Simulation summary

When the band of the bend of OH bonded to Sn (one mode per cell) at the reacting site after the step O-SnMe3* + H2O → O-SnMe2(OH)* + CH4 (earlier: SnMe4 binds at O-H and loses Me as CH4) on amorphous InGaZnO₄ with 6.9 OH/nm² (1.2 nm² surface cell) is calculated with GGA-PBEsol (remark: not checked against measurements; one small patch, and a learned potential made the glass; another conformer than in r2SCAN+rVV10; the product may have lower forms), the IR intensity per cell from the dynamic dipole normal to the surface is 2.5 km/mol.
We ran GGA-PBEsol on the band of the Si-O stretch of OH bonded to Hf and Si (one mode per cell) at the reacting site after the step Hf-O-H* + AlMe3 → Hf-O-AlMe2* + CH4 (earlier: HfCl4 binds at O-H and loses Cl as HCl, then H2O replaces the grafted group's Cl with OH, releasing HCl (three times)) on OH-terminated α-cristobalite SiO₂(101) with 4.9 single Si-OH groups per nm² (1.6 nm² surface cell) (remark: not checked against measurements; the product may have lower forms; rough, from few k-points) and found that its I_IR per cell (in-plane, x + y) is 300 km/mol.
We ran GGA-PBEsol on the band of the rock of NH2 bonded to Hf and Si (mixed with the twist of NH2 bonded to Hf and Si; one mode per cell) at the reacting site after the step N-H* + Hf(NEtMe)4 → N-Hf(NEtMe)3* + HNEtMe on Si(100)-(2×1), with one NH2 and one H on each dimer, and every NH2 on the same side of the row (1.2 nm² cell) (remark: not checked against measurements; the product may have lower forms) and found that its IR intensity per cell from the dynamic dipole normal to the surface is 1.2 km/mol.
We ran GGA-PBEsol on the band of the symmetric Hf-O stretch of OH bonded to two Hf (2 modes per cell) at the reacting site after the step O-H* + HfCl4 → O-HfCl3* + HCl on amorphous HfO₂ with 6.7 OH/nm² (1.2 nm² surface cell) (remark: not checked against measurements; one small patch, and a learned potential made the glass; the product may have lower forms; less sure, as it couples to atoms that were held) and found that its IR intensity per cell from the dynamic dipole normal to the surface is 2.3 km/mol.
We ran GGA-PBEsol on the band of the antisymmetric Hf-N stretch of N bonded to two C and Hf (mixed with the rock of CH3 bonded to N; one mode per cell) at the reacting site after the step N-H* + Hf(NMe2)4 → N-Hf(NMe2)3* + HNMe2 on β-Si₃N₄(0001) with 6.0 NH₂/nm² and 6.0 NH/nm² (1.5 nm² surface cell) (remark: not checked against measurements; the product may have lower forms; less sure, as it couples to atoms that were held; rough, from few k-points) and found that its I_IR per cell (in-plane, x + y) is 45 km/mol.
When the band of the O-H stretch of hydrogen-bonded OH bonded to two Al and Hf (one mode per cell) at the reacting site after the step O-H* + O-Hf(OH)3* → (O)2Hf(OH)2* + H2O (earlier: HfCl4 binds at O-H and loses Cl as HCl, then H2O replaces the grafted group's Cl with OH, releasing HCl (three times)) on hydroxylated α-Al2O3(0001), with 15.3 bridging OH per nm² (1.4 nm² cell) is calculated with r²SCAN+rVV10 (remark: not checked against measurements; the product may have lower forms), the IR intensity per cell from the dynamic dipole normal to the surface is 1.1 km/mol.
We ran rev-vdW-DF2 on the band of the rock of CH3 bonded to C (mixed with the C-C stretch of CH3 bonded to C; the 3rd highest in wavenumber of 3 such; 2 modes per cell) at the reacting site after the step AlMe2(OiPr) → AlMe(OiPr)* + Me* on bare molybdenum (110) substrate (1.1 nm² surface cell) (remark: not checked against measurements; the product may have lower forms) and found that its IR intensity per cell from the dynamic dipole normal to the surface is 5.5 km/mol.